At the transition-state theory on r2SCAN+rVV10 level, the reaction AlH3(NMe3) → AlH2(NMe3)* + H* (AlH3(NMe3) = trihydrido(trimethylamine)aluminium) at a full inhibitor layer of butanethiol (bound by BuSH → C4H9S* + ½ H2; 6.1 per nm²) on bare Cu(111) (1.48 nm² cell, gas at 10 Pa) (remark: not checked against measurements; a surface atom is drawn up, over an unknown barrier; from a constrained structure, not a true saddle; the final products' energy is unknown; with estimated vibrations) shows a common logarithm of the net per-site reaction rate in s⁻¹ at 150 °C, competition from other reactions ignored of -38.9, a common logarithm of the net per-site reaction rate in s⁻¹ at 250 °C, competition from other reactions ignored of -31.4 and a common logarithm of the net per-site reaction rate in s⁻¹ at 350 °C, competition from other reactions ignored of -26.4.
According to transition-state theory on optB88-vdW//r2SCAN+rVV10, the reaction O-H* + HfCl4 → O-HfCl3* + HCl at a full inhibitor layer of trimethoxy(propyl)silane (bound by Si(nPr)(OMe)3 + H* → SiC5H13O2* + CH4O; 2.0 per nm²) on amorphous WO₃ slab with a surface OH density of 4.1 per nm², modeling the native oxide on tungsten (supercell area 1.46 nm², p_gas = 10 Pa) (remark: not checked against measurements; a higher saddle may lie on the way; an unconfirmed saddle; one patch of a glass that a learned potential made; with estimated vibrations) has a common logarithm of the net per-site reaction rate in s⁻¹ at 150 °C, competition from other reactions ignored of -5.1, a common logarithm of the net per-site reaction rate in s⁻¹ at 250 °C, competition from other reactions ignored of -4.2 and a common logarithm of the net per-site reaction rate in s⁻¹ at 350 °C, competition from other reactions ignored of -3.6.
At the transition-state theory on r2SCAN+rVV10 level, the reaction Hf(NMe2)4 → C8H23HfN4* + H* (by C-H scission; Hf(NMe2)4 = tetrakis(dimethylamido)hafnium) at a full inhibitor layer of butanal (bound by butanal → C4H7O* + H*; 3.8 per nm²), less one molecule per cell, on bare C54-TiSi2(001) (1.57 nm² cell, gas at 10 Pa) (remark: not checked against measurements; a product has no bond to the surface, and might desorb; assumes that the H is carried off; the inhibitors move aside, over an unknown barrier; the slab has a lower form; with estimated vibrations) shows a common logarithm of the net per-site reaction rate in s⁻¹ at 150 °C, competition from other reactions ignored of -9.4, a common logarithm of the net per-site reaction rate in s⁻¹ at 250 °C, competition from other reactions ignored of -9.1 and a common logarithm of the net per-site reaction rate in s⁻¹ at 350 °C, competition from other reactions ignored of -8.8.
According to transition-state theory on optB88-vdW//r2SCAN+rVV10, the reaction MoCl5 → MoCl4* + Cl* (opening one of the surface's Si-Ge bonds) on H-covered Si₀.₅Ge₀.₅(100)-(2×1) in which both atoms of every dimer carry one H each (supercell area 1.22 nm², p_gas = 10 Pa) (remark: r2SCAN+rVV10 missed its lab check on sticking probabilities; a higher saddle may lie on the way; its electronic state is in doubt; one random arrangement of the alloy; other bonds change too; the product can fall back, so it assumes a further step that takes 1 s; with estimated vibrations) has a common logarithm of the net per-site reaction rate in s⁻¹ at 150 °C, competition from other reactions ignored of -1.1, a common logarithm of the net per-site reaction rate in s⁻¹ at 250 °C, competition from other reactions ignored of -1.9, a common logarithm of the net per-site reaction rate in s⁻¹ at 350 °C, competition from other reactions ignored of -3.7 and a common logarithm of the net per-site reaction rate in s⁻¹ at 450 °C, competition from other reactions ignored of -5.0.
According to transition-state theory on HSE06-D3(BJ)//r2SCAN+rVV10, the reaction O-H* + Hf(NMe2)4 → O-Hf(NMe2)3* + HNMe2 (Hf(NMe2)4 = tetrakis(dimethylamido)hafnium) at a full inhibitor layer of (dimethylamino)trimethylsilane (bound by SiMe3(NMe2) + H* → SiC3H9* + C2H7N; 2.8 per nm²), less one molecule per cell, on (0001)-oriented wurtzite ZnO with a hydroxyl-terminated surface carrying 5.6 bridged OH groups/nm² (supercell area 1.44 nm², p_gas = 10 Pa) (remark: not checked against measurements; other bonds change too; the polar slab has an unscreened field; with estimated vibrations) has a common logarithm of the net per-site reaction rate in s⁻¹ at 150 °C, competition from other reactions ignored of 4.1, a common logarithm of the net per-site reaction rate in s⁻¹ at 250 °C, competition from other reactions ignored of 3.8 and a common logarithm of the net per-site reaction rate in s⁻¹ at 350 °C, competition from other reactions ignored of 2.2.
At the transition-state theory on HSE06-D3(BJ)//r2SCAN+rVV10 level, the reaction Ru(tmm)(CO)3 → Ru(tmm)(CO)2* + CO (Ru(tmm)(CO)3 = tricarbonyl(trimethylenemethane)ruthenium) at a full inhibitor layer of aniline (bound by aniline + OH* → C6H6N* + H2O; 3.6 per nm²) on wz-CoO(0001) with 5.7 bridging OH nm⁻², as a model of the native oxide on cobalt (supercell area 1.40 nm², p_gas = 10 Pa) (remark: not checked against measurements; from a constrained structure, not a true saddle; with estimated vibrations) shows a common logarithm of the net per-site reaction rate in s⁻¹ at 150 °C, competition from other reactions ignored of -24.1, a common logarithm of the net per-site reaction rate in s⁻¹ at 250 °C, competition from other reactions ignored of -19.6 and a common logarithm of the net per-site reaction rate in s⁻¹ at 350 °C, competition from other reactions ignored of -16.6.
According to transition-state theory on r2SCAN+rVV10, the reaction C4H10N* + H2 → BuNH2 + H* at a full inhibitor layer of butylamine (bound by BuNH2 → C4H10N* + ½ H2; 5.6 per nm²) on clean TiN(100) (supercell area 1.78 nm², p_gas = 10 Pa) (remark: this method missed its lab check on layers' densities and losses; with estimated vibrations) has a common logarithm of the net per-site reaction rate in s⁻¹ at 150 °C, competition from other reactions ignored of -11.4, a common logarithm of the net per-site reaction rate in s⁻¹ at 250 °C, competition from other reactions ignored of -7.6, a common logarithm of the net per-site reaction rate in s⁻¹ at 350 °C, competition from other reactions ignored of -5.2 and a common logarithm of the net per-site reaction rate in s⁻¹ at 450 °C, competition from other reactions ignored of -3.4.
According to transition-state theory on rev-vdW-DF2//r2SCAN+rVV10, the reaction O-H* + Al(iBu)3 → O-Al(iBu)2* + isobutane (Al(iBu)3 = triisobutylaluminium) at a full inhibitor layer of (dimethylamino)trimethylsilane (bound by SiMe3(NMe2) + H* → SiC3H9* + C2H7N; 0.7 per nm²) on amorphous SiO₂ with a methylated surface, used as a model of SiOCH, having 2.8 Si-CH₃ and 1.4 OH per square nanometer (supercell area 1.45 nm², p_gas = 10 Pa) (remark: not checked against measurements; one patch of a glass that a learned potential made; the slab may have a lower form; with estimated vibrations) has a common logarithm of the net per-site reaction rate in s⁻¹ at 150 °C, competition from other reactions ignored of -12.4, a common logarithm of the net per-site reaction rate in s⁻¹ at 250 °C, competition from other reactions ignored of -10.8 and a common logarithm of the net per-site reaction rate in s⁻¹ at 350 °C, competition from other reactions ignored of -9.6.
According to transition-state theory on rev-vdW-DF2//r2SCAN+rVV10, the reaction [C6H6N]* + MoO2Cl2 → Cl* + [C6H6N]MoO2Cl at a full inhibitor layer of aniline (bound by aniline → C6H6N* + ½ H2; 3.9 per nm²) on Mo(110), with half a layer of O in threefold hollows (2×1) (1.82 nm² cell, gas at 10 Pa) (remark: not checked against measurements; from a constrained structure, not a true saddle; with estimated vibrations) has a common logarithm of the net per-site reaction rate in s⁻¹ at 250 °C, competition from other reactions ignored of -13.2, a common logarithm of the net per-site reaction rate in s⁻¹ at 400 °C, competition from other reactions ignored of -10.6 and a common logarithm of the net per-site reaction rate in s⁻¹ at 550 °C, competition from other reactions ignored of -8.9.
According to transition-state theory on optB88-vdW//r2SCAN+rVV10, the reaction [C4H9S]* + ZrCl4 → Cl* + [C4H9S]ZrCl3 at a full inhibitor layer of butanethiol (bound by BuSH → C4H9S* + ½ H2; 6.1 per nm²) on bare (110) face of tungsten (supercell area 1.48 nm², p_gas = 10 Pa) (remark: not checked against measurements; from a constrained structure, not a true saddle; the final products' energy is unknown; the top may be a constrained point on the way into the layer; with estimated vibrations) has a common logarithm of the net per-site reaction rate in s⁻¹ at 150 °C, competition from other reactions ignored of -44.1, a common logarithm of the net per-site reaction rate in s⁻¹ at 250 °C, competition from other reactions ignored of -35.7 and a common logarithm of the net per-site reaction rate in s⁻¹ at 350 °C, competition from other reactions ignored of -30.0.
According to transition-state theory on optB88-vdW//r2SCAN+rVV10, the reaction [C8H20NSi]* + Ru(EtCp)2 → EtCp* + [C8H20NSi]Ru(EtCp)* (Ru(EtCp)2 = bis(ethylcyclopentadienyl)ruthenium) at a full inhibitor layer of (tert-butyl)(dimethylamino)dimethylsilane (bound by SiMe2(tBu)(NMe2) → SiC8H20N* + ½ H2; 1.9 per nm²) on bare (0001) face of ruthenium (supercell area 1.57 nm², p_gas = 10 Pa) (remark: not checked against measurements; from a constrained structure, not a true saddle; the final products' energy is unknown; with estimated vibrations) has a common logarithm of the net per-site reaction rate in s⁻¹ at 150 °C, competition from other reactions ignored of -56.4, a common logarithm of the net per-site reaction rate in s⁻¹ at 250 °C, competition from other reactions ignored of -45.9 and a common logarithm of the net per-site reaction rate in s⁻¹ at 350 °C, competition from other reactions ignored of -38.8.
At the transition-state theory on HSE06-D3(BJ)//r2SCAN+rVV10 level, the reaction O-H* + Hf(MeCp)2Me2 → O-Hf(MeCp)2Me* + CH4 (Hf(MeCp)2Me2 = dimethylbis(methylcyclopentadienyl)hafnium) at a full inhibitor layer of acetylacetone (enol) (bound by Hacac + OH* → C5H7O2* + H2O; 3.3 per nm²), less one molecule per cell, on OH-terminated amorphous HfO₂ (6.7 OH nm⁻²) (supercell area 1.19 nm², p_gas = 10 Pa) (remark: not checked against measurements; a surface atom is drawn up, over an unknown barrier; an unconfirmed saddle; one patch of a glass that a learned potential made; with estimated vibrations) shows a common logarithm of the net per-site reaction rate in s⁻¹ at 150 °C, competition from other reactions ignored of -16.6, a common logarithm of the net per-site reaction rate in s⁻¹ at 250 °C, competition from other reactions ignored of -14.0 and a common logarithm of the net per-site reaction rate in s⁻¹ at 350 °C, competition from other reactions ignored of -12.3.
According to transition-state theory on optB88-vdW//r2SCAN+rVV10, the reaction Ru(EtCp)2 → C14H17Ru* + H* (by C-H scission, with the H going to the surface's N; Ru(EtCp)2 = bis(ethylcyclopentadienyl)ruthenium) on clean distorted cubic-phase TaN(100) (supercell area 1.54 nm², p_gas = 10 Pa) (remark: r2SCAN+rVV10 missed its lab check on sticking probabilities; a structure isn't fully relaxed; its electronic state is in doubt; the ideal slab's distortion is peculiar to this cell; the product can fall back, so it assumes a further step that takes 1 s; with estimated vibrations) has a common logarithm of the net per-site reaction rate in s⁻¹ at 150 °C, competition from other reactions ignored of -12.6, a common logarithm of the net per-site reaction rate in s⁻¹ at 250 °C, competition from other reactions ignored of -12.8, a common logarithm of the net per-site reaction rate in s⁻¹ at 350 °C, competition from other reactions ignored of -12.9 and a common logarithm of the net per-site reaction rate in s⁻¹ at 450 °C, competition from other reactions ignored of -12.9.
According to transition-state theory on r2SCAN+rVV10, the reaction Hf(OtBu)4 → C16H35HfO4* + H* (by C-H scission; Hf(OtBu)4 = tetrakis(tert-butoxo)hafnium) on bare NiAl(110) (0.92 nm² cell, gas at 10 Pa) (remark: this method missed its lab check on sticking probabilities; assumes that the H is carried off; crowded by its periodic images) has a common logarithm of the net per-site reaction rate in s⁻¹ at 150 °C, competition from other reactions ignored of 3.7, a common logarithm of the net per-site reaction rate in s⁻¹ at 250 °C, competition from other reactions ignored of 3.3, a common logarithm of the net per-site reaction rate in s⁻¹ at 350 °C, competition from other reactions ignored of 1.7 and a common logarithm of the net per-site reaction rate in s⁻¹ at 450 °C, competition from other reactions ignored of 0.4.
At the transition-state theory on optB88-vdW//r2SCAN+rVV10 level, the reaction O-[C5H5N]* + MoO2Cl2 → O-MoOCl2(O[C5H5N])* at a full inhibitor layer of pyridine (bound by pyridine → C5H4N* + H*; 2.0 per nm²), less one molecule per cell, on a-MoO₃ surface (4.1 OH nm⁻²) representing the native oxide of molybdenum (supercell area 1.46 nm², p_gas = 10 Pa) (remark: not checked against measurements; a lower path may exist; a structure isn't fully relaxed; from a constrained structure, not a true saddle; its electronic state is in doubt; one patch of a glass that a learned potential made; the product can fall back, so it assumes a further step that takes 1 s; with estimated vibrations) shows a common logarithm of the net per-site reaction rate in s⁻¹ at 250 °C, competition from other reactions ignored of -14.7, a common logarithm of the net per-site reaction rate in s⁻¹ at 400 °C, competition from other reactions ignored of -14.5 and a common logarithm of the net per-site reaction rate in s⁻¹ at 550 °C, competition from other reactions ignored of -14.5.
At the transition-state theory on rev-vdW-DF2//r2SCAN+rVV10 level, the reaction [C6H5N]H* + HfCl4 → [C6H5N]HfCl3* + HCl at a full inhibitor layer of aniline (bound by aniline → C6H6N* + ½ H2; 3.4 per nm²) on clean tungsten-terminated WC(0001) (supercell area 0.88 nm², p_gas = 10 Pa) (remark: not checked against measurements; from a constrained structure, not a true saddle; the layer has a lower form; the products lie above the transition state; with estimated vibrations) shows a common logarithm of the net per-site reaction rate in s⁻¹ at 150 °C, competition from other reactions ignored of -6.5, a common logarithm of the net per-site reaction rate in s⁻¹ at 250 °C, competition from other reactions ignored of -5.4 and a common logarithm of the net per-site reaction rate in s⁻¹ at 350 °C, competition from other reactions ignored of -4.6.
At the transition-state theory on r2SCAN+rVV10 level, the reaction N-H* + HfCp(NMe2)3 → N-Hf(C5H5)(NMe2)2* + HNMe2 (HfCp(NMe2)3 = (cyclopentadienyl)tris(dimethylamido)hafnium) at a full inhibitor layer of octylphosphonic acid (bound by OctPO3H2 + NH2* → PC8H18O3* + NH3; 4.3 per nm²) on a-Si₃N₄ surface bearing 4.3 NH₂ groups and 4.3 NH groups per nm² (supercell area 1.16 nm², p_gas = 10 Pa) (remark: not checked against measurements; from a constrained structure, not a true saddle; its edge-sharing tetrahedra may be unusually reactive; one patch of a glass that a learned potential made; other bonds change too; the final products' energy is unknown; the slab has a lower form; with estimated vibrations) shows a common logarithm of the net per-site reaction rate in s⁻¹ at 150 °C, competition from other reactions ignored of -167.8, a common logarithm of the net per-site reaction rate in s⁻¹ at 250 °C, competition from other reactions ignored of -136.6 and a common logarithm of the net per-site reaction rate in s⁻¹ at 350 °C, competition from other reactions ignored of -115.3.
At the transition-state theory on ωB97M-V//r2SCAN+rVV10 level, the reaction Cl* + Si3H8 → SiH3* + SiH2(SiH3)Cl on Si(100)-(2×1):Cl with one Cl per dimer atom (supercell area 1.18 nm², p_gas = 10 Pa) (remark: r2SCAN+rVV10 missed its lab check on sticking probabilities; a higher saddle may lie on the way; a lower path may exist; other bonds change too; the saddle covers only part of the step) shows a common logarithm of the net per-site reaction rate in s⁻¹ at 150 °C, competition from other reactions ignored of -16.1, a common logarithm of the net per-site reaction rate in s⁻¹ at 250 °C, competition from other reactions ignored of -13.4, a common logarithm of the net per-site reaction rate in s⁻¹ at 350 °C, competition from other reactions ignored of -11.5 and a common logarithm of the net per-site reaction rate in s⁻¹ at 450 °C, competition from other reactions ignored of -10.1.
At the transition-state theory on optB88-vdW//r2SCAN+rVV10 level, the reaction [C5H7O2]* + Hf(NMe2)4 → NMe2* + [C5H7O2]Hf(NMe2)3* (Hf(NMe2)4 = tetrakis(dimethylamido)hafnium) at a full inhibitor layer of acetylacetone (enol) (bound by Hacac + OH* → C5H7O2* + H2O; 3.6 per nm²) on OH-terminated amorphous Al₂O₃ (7.2 OH nm⁻²) (supercell area 1.11 nm², p_gas = 10 Pa) (remark: not checked against measurements; from a constrained structure, not a true saddle; one patch of a glass that a learned potential made; the product can fall back, so it assumes a further step that takes 1 s; the slab has a lower form; the top may be a constrained point on the way into the layer; with estimated vibrations) shows a common logarithm of the net per-site reaction rate in s⁻¹ at 150 °C, competition from other reactions ignored of -22.0 and a common logarithm of the net per-site reaction rate in s⁻¹ at 250 °C, competition from other reactions ignored of -18.8.
At the transition-state theory on r2SCAN+rVV10 level, the reaction C5H7O2* + H2 → Hacac + H* at a full inhibitor layer of acetylacetone (enol) (bound by Hacac → C5H7O2* + ½ H2; 2.4 per nm²) on bare Pt(111) (1.67 nm² cell, gas at 10 Pa) (remark: this method missed its lab check on layers' densities and losses; the loss may only thin the layer; the saddle may be that of another motion) shows a common logarithm of the net per-site reaction rate in s⁻¹ at 150 °C, competition from other reactions ignored of -0.5, a common logarithm of the net per-site reaction rate in s⁻¹ at 250 °C, competition from other reactions ignored of 0.3, a common logarithm of the net per-site reaction rate in s⁻¹ at 350 °C, competition from other reactions ignored of 0.8 and a common logarithm of the net per-site reaction rate in s⁻¹ at 450 °C, competition from other reactions ignored of 1.2.
At the transition-state theory on rev-vdW-DF2//r2SCAN+rVV10 level, the reaction O-H* + RuCp2 → O-Ru(C5H5)* + CpH (RuCp2 = bis(cyclopentadienyl)ruthenium) on amorphous Si₂N₂O slab bearing NH₂ (1.7 nm⁻²), OH (3.4 nm⁻²) and NH (3.4 nm⁻²) (supercell area 1.18 nm², p_gas = 10 Pa) (remark: this method missed its lab check on sticking probabilities; its edge-sharing tetrahedra may be unusually reactive; one patch of a glass that a learned potential made; the product can fall back, so it assumes a further step that takes 1 s; the slab has a lower form) shows a common logarithm of the net per-site reaction rate in s⁻¹ at 150 °C, competition from other reactions ignored of -20.9, a common logarithm of the net per-site reaction rate in s⁻¹ at 250 °C, competition from other reactions ignored of -16.0, a common logarithm of the net per-site reaction rate in s⁻¹ at 350 °C, competition from other reactions ignored of -12.6 and a common logarithm of the net per-site reaction rate in s⁻¹ at 450 °C, competition from other reactions ignored of -10.4.
According to transition-state theory on optB88-vdW//r2SCAN+rVV10, the reaction Ru(tmm)(CO)3 → C7H5O3Ru* + H* (by C-H scission; Ru(tmm)(CO)3 = tricarbonyl(trimethylenemethane)ruthenium) on Co(0001) precovered with one monolayer of H in threefold fcc hollows (supercell area 0.84 nm², p_gas = 10 Pa) (remark: r2SCAN+rVV10 missed its lab check on sticking probabilities; another reaction may be faster; assumes that the H is carried off; with estimated vibrations) has a common logarithm of the net per-site reaction rate in s⁻¹ at 150 °C, competition from other reactions ignored of -22.7, a common logarithm of the net per-site reaction rate in s⁻¹ at 250 °C, competition from other reactions ignored of -18.7, a common logarithm of the net per-site reaction rate in s⁻¹ at 350 °C, competition from other reactions ignored of -16.0 and a common logarithm of the net per-site reaction rate in s⁻¹ at 450 °C, competition from other reactions ignored of -14.0.
According to transition-state theory on HSE06-D3(BJ)//r2SCAN+rVV10, the reaction Si3H8 → Si2H5* + SiH3* on clean Ge(100)-p(2×2) with buckled dimers (supercell area 1.28 nm², p_gas = 10 Pa) (remark: r2SCAN+rVV10 missed its lab check on sticking probabilities; a lower path may exist; with estimated vibrations) has a common logarithm of the net per-site reaction rate in s⁻¹ at 150 °C, competition from other reactions ignored of -0.4, a common logarithm of the net per-site reaction rate in s⁻¹ at 250 °C, competition from other reactions ignored of -0.5, a common logarithm of the net per-site reaction rate in s⁻¹ at 350 °C, competition from other reactions ignored of -0.5 and a common logarithm of the net per-site reaction rate in s⁻¹ at 450 °C, competition from other reactions ignored of -0.6.